| compound | space group | theory | remark | result |
|---|---|---|---|---|
| orthorhombic RbSiH5 | Ima2, no. 46 | HSE06 | - | theoretical band gap 3.32 eV |
| FeP3O9 | Cc | r2SCAN+U | - | magnetic moment 0.00 μB per atom |
| trigonal RbCaNpCl6 | P-31c, no. 163 | r2SCAN+U | - | convex hull distance ΔE_hull 41 meV atom⁻¹; density ρ 3.03 g/cm3 |
| BaOs2O8 | C2/m | r2SCAN+rVV10 shifted to the HSE06 gap | - | theoretical absorption onset relative to the band gap 0.15 eV; absorption threshold for vertical transitions at α = 10 μm⁻¹ 2.40 eV; α_direct at λ = 589 nm 3.5 per μm; theoretical maximum power conversion efficiency of a 0.5 μm thick solar cell from direct absorption 21.9 % |
| monoclinic MgPd2Ag6 | C2/m, no. 12 | r2SCAN | - | average Bader volume per Mg atom 5.8 Å^3; average Bader volume per Pd atom 19.3 Å^3; average Bader volume per Ag atom 17.6 Å^3 |
| monoclinic C4H14Cl2N2Pd | P21/c, no. 14 | r2SCAN+rVV10 shifted to the HSE06 gap | - | zero-frequency electronic refractive index 1.70; high-frequency dielectric constant ε∞ 2.87; optical constant n at 589 nm 1.72; long-wavelength Δn 0.083; refractive-index anisotropy at 589 nm 0.092; Abbe value 35 |
| Ba2BiPtO6 | Fm-3m | r2SCAN | - | electron occupation of the 5p subshell per barium atom 5.9; occupied Ba 5p band centre relative to EF -11.44 eV; electron occupation of the 6s subshell per bismuth atom 1.4; occupied Bi 6s band centre relative to EF -8.22 eV; electron occupation of the 6p subshell per bismuth atom 1.2; occupied Bi 6p band centre relative to EF -5.02 eV |
| tetragonal CuAlOSe | P4/nmm, no. 129 | r2SCAN | - | EFG tensor eigenvalue Vzz for Cu -0.03 ×10²¹ V/m²; EFG tensor eigenvalue Vzz for Al 2.76 ×10²¹ V/m²; EFG asymmetry (Al) 0.00; size of the Al NMR quadrupolar coupling CQ 9.80 MHz; highest ν_NQR(Al) 2.94 MHz; EFG tensor eigenvalue Vzz for O -0.97 ×10²¹ V/m² |
| Ba2CeFeO6 | Fm-3m | r2SCAN+U | - | reflectance at 450 nm 22 %; reflectance at 550 nm 18 %; reflectance at 633 nm 14 %; reflectance at 650 nm 13 % |
| MgSb2F12 | C2 | r2SCAN+rVV10 | - | effective mass mn* for electrons 21° away from [101] 0.76 m_0; effective mass of electrons in the plane perpendicular to that direction 0.78 m_0 |
| rhombohedral K4Er3TmTe8 | R-3m, no. 166 | r2SCAN+rVV10 | 4f levels left out | theoretical band gap 1.59 eV |
| tetragonal MnAu7 | I4/mmm, no. 139 | r2SCAN | - | magnetic moment 0.56 μB per atom |
| monoclinic Zr2MnSi2 | C2/m, no. 12 | r2SCAN | - | single-crystal elastic constant C11 226 GPa; single-crystal elastic constant C12 89.6 GPa; single-crystal elastic constant C13 72.6 GPa; single-crystal elastic constant C22 219 GPa; single-crystal elastic constant C23 82.2 GPa; single-crystal elastic constant C33 282 GPa |
| monoclinic Na2CuP4O12 | C2/c, no. 15 | r2SCAN+U | - | electron occupation of the 3d subshell per copper atom 9.2; occupied Cu 3d band center relative to the valence band maximum -2.79 eV; electron occupation of the 3p subshell per phosphorus atom 1.1; occupied P 3p band center relative to the valence band maximum -5.71 eV; electron occupation of the 2p subshell per oxygen atom 5.0; occupied O 2p band center relative to the valence band maximum -2.95 eV |
| CaAg2CoF6 | P21/c | r2SCAN+U | - | valence-band effective DOS at 300 K 2.3e+21 per cm³; spacing between the uppermost valence band and the next one of like spin 0.00 eV; ΔE to VB top of opposite spin 0.36 eV |
| orthorhombic Y6Ru5Cu | Cmmm, no. 65 | r2SCAN | - | formation energy from the elements -0.31 eV per atom |